{"compound": "Pb3Ir on amorphous SiO2", "method": "r2SCAN with HSE06 band edges", "remark": "a learned potential made the glass; doubtful", "p-SBH [eV]": 5.29}
{"compound": "tungsten(100) (Im-3m)/calcium sulfate (010) (Cmcm)", "method": "r2SCAN+rVV10 with HSE06 band edges", "remark": "this method failed a lab check: a barrier's change between two metals on one substrate", "n-SBH [eV]": 2.48, "p-SBH [eV]": 5.74}
{"compound": "MnGa(001) (P4/mmm)/AgLaOS(001) (P4/nmm) interface", "method": "r2SCAN+rVV10", "smallest cross-interface atomic separation [angstrom]": 2.67}
{"compound": "amorphous calcium hafnate–4H-SiC interface", "method": "r2SCAN meta-GGA", "remark": "a learned potential made the glass", "mass density of the insulator [g/cm3]": 5.96, "high-frequency dielectric constant of the insulator": 3.48}